DFT results

formula & method & reaction enthalpy at 298 K [kJ/mol] \\
\hline
protonolysis reaction GaF$_{2}$I(g) + HI(g) → GaFI$_{2}$(g) + HF(g) & r²SCAN-D4//ωB97X-D3(BJ) & -40.2 \\